vanadium monoboride in Pnma
functional: DFT (r2SCAN)
density of states within about 0.4 eV of the Fermi energy: 0.281 states/eV per atom

Zr2WSiGe in P2/m, 4 + 4 superlattice
functional: DFT-PBEsol
density of states within about 0.4 eV of the Fermi energy: 0.366 states/eV per atom

Zn2VSe4 in I-4
functional: WC
density of states within about 0.4 eV of the Fermi energy: 0.314 states/eV per atom
spin polarization P close to the Fermi level: 94.72 %
largest local spin magnetic moment μ_spin: 1.003 μ_B

Mn2V in I4/mmm
functional: TM
density of states within about 0.4 eV of the Fermi energy: 1.176 states/eV per atom

FeMn3Nb4 in Pmmm
functional: SCAN+rVV10
density of states within about 0.4 eV of the Fermi energy: 0.504 states/eV per atom
spin polarization P close to the Fermi level: 32.03 %
largest local spin magnetic moment μ_spin: 1.551 μ_B

Sc4RuAg2Ga in R-3m
functional: DFT (r2SCAN)
density of states within about 0.4 eV of the Fermi energy: 0.576 states/eV per atom

CoMoTa in Imma, 1 + 1 superlattice
functional: DFT (r2SCAN)
density of states within about 0.4 eV of the Fermi energy: 1.095 states/eV per atom
isotropic shear modulus μ (Hill approximation): 91.96 GPa
Young's modulus E in the Hill approximation: 246.0 GPa
highest Γ-point phonon frequency of the simulation cell: 325.6 1/cm
Voigt-Reuss-Hill Poisson ratio ν_VRH: 0.338
longitudinal wave speed cL in a polycrystal: 5.431 km s⁻¹

AgAuPdSe in Amm2, 1 + 1 superlattice
functional: hybrid DFT (HSE06)
density of states within about 0.4 eV of the Fermi energy: 0.190 states/eV per atom

B2 RuAl in Pm-3m
functional: MN15-L
density of states within about 0.4 eV of the Fermi energy: 0.720 states/eV per atom

Cd2SSe4Te in C2/m, 2 + 2 superlattice
functional: DFT (r2SCAN)
remark: doubtful: the k-mesh, or the interpolation on it, may be too coarse
density of states within about 0.4 eV of the Fermi energy: 0.132 states/eV per atom

Mo3Nb2Ta in Cmmm
functional: DFT-PBEsol
density of states within about 0.4 eV of the Fermi energy: 0.683 states/eV per atom

BiS2Sc3 in Immm
functional: DFT-PBEsol
density of states within about 0.4 eV of the Fermi energy: 0.520 states/eV per atom

Co2Fe2IrNi in P2, 1 + 1 superlattice
functional: DFT (r2SCAN)
density of states within about 0.4 eV of the Fermi energy: 0.838 states/eV per atom
spin polarization P close to the Fermi level: -43.97 %
largest local spin magnetic moment μ_spin: 2.910 μ_B

TaNbWAl in P4mm, 1 + 1 superlattice
functional: DFT-PBEsol
density of states within about 0.4 eV of the Fermi energy: 0.644 states/eV per atom

BaPb2Rh3 in P6/mmm
functional: OFR2
density of states within about 0.4 eV of the Fermi energy: 0.497 states/eV per atom

Ga2La2N2PdPt in P21/m, 2 + 2 superlattice
functional: DFT (r2SCAN)
density of states within about 0.4 eV of the Fermi energy: 0.317 states/eV per atom

GeSiTa2Ti2 in P4mm
functional: DFT-PBEsol
density of states within about 0.4 eV of the Fermi energy: 0.599 states/eV per atom

NaLiTi2S4 in P21/m, 2 + 2 superlattice
functional: BLYP
density of states within about 0.4 eV of the Fermi energy: 0.524 states/eV per atom

Cr3Ge2Mo3 in R32, 1 + 1 superlattice
functional: r²SCAN+rVV10
density of states within about 0.4 eV of the Fermi energy: 0.631 states/eV per atom

MoPtSi in Pnma
functional: DFT-PBEsol
density of states within about 0.4 eV of the Fermi energy: 0.648 states/eV per atom

W2Rh4CuNi in P4/nmm, 2 + 2 superlattice
functional: DFT (r2SCAN)
density of states within about 0.4 eV of the Fermi energy: 0.663 states/eV per atom

ordered TiSi0.5Ge0.5 in P21/c, 2 + 2 superlattice
functional: DFT-PBEsol
density of states within about 0.4 eV of the Fermi energy: 0.416 states/eV per atom

Al2CoIr in P4/mmm, 1 + 1 superlattice
functional: AM05
remark: doubtful: the average over energy may be far from the value at the Fermi level itself, and can even change the other way
density of states within about 0.4 eV of the Fermi energy: 0.348 states/eV per atom

Y2Co4SiGe in Amm2, 1 + 1 superlattice
functional: DFT-PBEsol
density of states within about 0.4 eV of the Fermi energy: 0.738 states/eV per atom
spin polarization P close to the Fermi level: -8.99 %
largest local spin magnetic moment μ_spin: 0.296 μ_B